Simulation summary

| Formula | Symmetry | System | Method | Result | experimental value |
|---|---|---|---|---|---|
| In2Sn17 | P1, triclinic | - | an independent-particle absorption spectrum (r²SCAN+rVV10, shifted to HSE06's gap) | birefringence Δn at 589 nm 0.326; refractive index at 589 nm 4.61; calculated energy of the absorption threshold above the fundamental gap 0.15 eV | - |
| Ba3HfS5 | I4/mcm, tetragonal | - | an independent-particle absorption spectrum (r²SCAN+rVV10, shifted to HSE06's gap) | birefringence Δn at 589 nm 0.149; refractive index at 589 nm 2.60; calculated energy of the absorption threshold above the fundamental gap 0.00 eV | - |
| Sb2O3 | Pccn, orthorhombic | - | an independent-particle absorption spectrum (r²SCAN, shifted to HSE06's gap) | birefringence Δn at 589 nm 0.177; refractive index at 589 nm 2.25; calculated energy of the absorption threshold above the fundamental gap 0.23 eV | size of the birefringence = 0.17 (valentinite, single crystal), refractive index = 2.35 (valentinite, at 589 nm, anisotropic crystal) |
| K3AuPo2 | R-3c, rhombohedral | gap: own, wavelength: 589, thickness: 500 | r²SCAN+rVV10 | birefringence Δn at 589 nm 1.386 | - |